YNi4Cu8 (space group C2/m), neutral Cu vacancy (10-fold site), 26-atom cell by OFR2 → density of states within about 0.4 eV of the Fermi energy 0.664 states/eV per atom
Mo3Se2Te6Ti (space group P3m1, no. 156), neutral selenium vacancy (VSe) (next to 3 Mo), 36-site supercell by rev-vdW-DF2 → density of states within about 0.4 eV of the Fermi energy 0.449 states/eV per atom
AsIn2Pd3 (space group Cmc21, no. 36) by HSE06 hybrid DFT → density of states within about 0.4 eV of the Fermi energy 0.357 states/eV per atom
CNSc4 (space group C2/m, no. 12), neutral boron in an interstitial position (B_i), 36-site supercell by r2SCAN meta-GGA → density of states within about 0.4 eV of the Fermi energy 0.553 states/eV per atom
H3Np (space group P-3m1, no. 164), yttrium at the neptunium position (YNp), site fraction 1/12 by optPBE-vdW → density of states within about 0.4 eV of the Fermi energy 0.823 states/eV per atom, spin polarization ratio near the Fermi energy 9.70 %, total spin magnetic moment of the cell 4.041 μ_B, largest on-site spin moment 3.561 μ_B
Mo2S3Se5Ta2 (space group P3m1, no. 156), neutral selenium vacancy (VSe) (site 1 of 5), 48-site supercell by r2SCAN+SOC → density of states within about 0.4 eV of the Fermi energy 0.394 states/eV per atom
FeNiAs (space group P-62m), Pt substituting for Ni, 1 in 9 by DFT (PBEsol) (remark: not the ground state) → density of states within about 0.4 eV of the Fermi energy 0.837 states/eV per atom, spin polarization ratio near the Fermi energy -49.33 %, total spin magnetic moment of the cell 12.8 μ_B, largest on-site spin moment 1.826 μ_B
Ge8SiSn7 (space group Cm, no. 8), neutral germanium vacancy (VGe) (site 8 of 8), 48-site supercell by HSE06 hybrid DFT (remark: doubtful: a label or description may not fit the structure that was computed) → density of states within about 0.4 eV of the Fermi energy 0.129 states/eV per atom
Y2Pd12BiSb (space group I4/mmm) by LDA (VWN) → density of states within about 0.4 eV of the Fermi energy 0.443 states/eV per atom
C3Nb3TaV2 (space group P3m1, no. 156) by HSE06 hybrid DFT → density of states within about 0.4 eV of the Fermi energy 0.307 states/eV per atom
NbSi2Zr2 (space group P4/mbm, no. 127), neutral niobium antisite on the zirconium site (NbZr), 30-site supercell by r2SCAN meta-GGA → density of states within about 0.4 eV of the Fermi energy 0.429 states/eV per atom
CrHf2In (space group P4/mmm, no. 123) by rVV10 → density of states within about 0.4 eV of the Fermi energy 0.745 states/eV per atom
Cu3Ga2Sc (space group P63/mmc, no. 194), neutral hydrogen in an interstitial position (H_i), 36-site supercell by r2SCAN+SOC → density of states within about 0.4 eV of the Fermi energy 0.327 states/eV per atom
LaAu5 (space group P6/mmm), Zn substituting for Au (6-fold site), 3.33% Zn by r2SCAN+D4 → density of states within about 0.4 eV of the Fermi energy 0.524 states/eV per atom
InNZr2 (space group P63/mmc, no. 194) by HSE06 hybrid DFT → density of states within about 0.4 eV of the Fermi energy 0.334 states/eV per atom
A15 Nb3Si (space group Pm-3n, no. 223), manganese at the niobium position (MnNb), site fraction 1/24 by DFT-LDA → density of states within about 0.4 eV of the Fermi energy 1.045 states/eV per atom
AlCu3Y2Zn4 (space group P-4m2, no. 115), neutral copper antisite on the zinc site (CuZn) (site 1 of 3), 40-site supercell by DFT (PBEsol) (remark: doubtful: it relaxed to a cell whose proportions differ from the given one's by over 8%) → density of states within about 0.4 eV of the Fermi energy 0.508 states/eV per atom
VCrIrSi (space group F-43m) by AM05 → density of states within about 0.4 eV of the Fermi energy 0.530 states/eV per atom
Cu13Pd3 (space group Amm2, no. 38), neutral boron in an interstitial position (B_i), 32-site supercell by HSE06 hybrid DFT → density of states within about 0.4 eV of the Fermi energy 0.200 states/eV per atom
NTaTi3 (space group Pm-3m, no. 221), neutral titanium vacancy (VTi), 40-site supercell by WC → density of states within about 0.4 eV of the Fermi energy 0.787 states/eV per atom
Mg3Pd12Al (space group P4/mmm) by r2SCAN meta-GGA → density of states within about 0.4 eV of the Fermi energy 0.788 states/eV per atom
In3MgPd4 (space group I4/mmm, no. 139) by r2SCAN+D3(BJ)-ATM → density of states within about 0.4 eV of the Fermi energy 0.324 states/eV per atom
NbS3SeW (space group P3m1, no. 156), phosphorus at the selenium position (PSe) (site 1 of 2), 12.5% P doping by rVV10 → density of states within about 0.4 eV of the Fermi energy 0.492 states/eV per atom
Ta8Nb2C7S (space group Cc), far pair by optB88-vdW → density of states within about 0.4 eV of the Fermi energy 0.369 states/eV per atom
C2Zr3 (space group R-3m, no. 166) by r2SCAN meta-GGA → density of states within about 0.4 eV of the Fermi energy 0.500 states/eV per atom
Al8Fe5 (space group I-43m, no. 217), mercury at the aluminum position (HgAl) (11-fold site), site fraction 1/16 by HSE06 hybrid DFT → density of states within about 0.4 eV of the Fermi energy 0.276 states/eV per atom, spin polarization ratio near the Fermi energy -4.48 %, total spin magnetic moment of the cell 23.77 μ_B, largest on-site spin moment 3.029 μ_B
Al6FeGe2 (space group P31m, no. 157), arsenic at the germanium position (AsGe), site fraction 1/12 by r2SCAN meta-GGA (remark: doubtful: the cells may differ in a second way, such as a distortion that only some of them made, so their differences needn't come from the stated change) → density of states within about 0.4 eV of the Fermi energy 0.262 states/eV per atom
B2Mo3 (space group P4/mbm, no. 127), cobalt at the molybdenum position (CoMo) (12-fold site), site fraction 1/18 by DFT (PBEsol) → density of states within about 0.4 eV of the Fermi energy 0.525 states/eV per atom
Co4W2Si3Ge (space group Amm2) by r2SCAN+rVV10 → density of states within about 0.4 eV of the Fermi energy 0.655 states/eV per atom, mixing energy relative to Co2WSi2 and Co2WGe2 in the I4/mmm structure 0.911 meV per atom
MnSiY (space group Pnma, no. 62) by HSE06 hybrid DFT → density of states within about 0.4 eV of the Fermi energy 0.508 states/eV per atom, largest on-site spin moment 4.133 μ_B
Mo2S8TiW (space group P3m1, no. 156) by DFT (PBEsol) → density of states within about 0.4 eV of the Fermi energy 0.138 states/eV per atom
Pd8AuSn6 (space group R-3) by r2SCAN+SOC → density of states within about 0.4 eV of the Fermi energy 0.376 states/eV per atom